Computed values

Q: What does the study of adsorption in HSE06 (starting from r2SCAN's structures) give for the (010) MoAlB MAB phase surface in #63?
A: The CO adsorption energy (HSE06) is -1.679 eV.

Q: What does the study of adsorption in HSE06 (starting from r2SCAN's structures) give for the (110) surface of GeSe2 in Fdd2?
A: The CO adsorption energy (HSE06) is -0.05 eV.